Computed values

Be2Zn3S4Se (I-4m2) by vdW-DF2 -> hole effective mass (harmonic mean over directions) 0.430 mₑ
Y2ZrO5 (Cmcm) by DFT (r2SCAN) (remark: doubtful) -> hole effective mass (harmonic mean over directions) 1.344 mₑ
NbSbP2O10 (P4mm) by DFT (PBEsol) (remark: doubtful) -> hole effective mass (harmonic mean over directions) 2.018 mₑ
Sr2SbH (P4/nmm) by DFT (r2SCAN) -> hole effective mass (harmonic mean over directions) 0.581 mₑ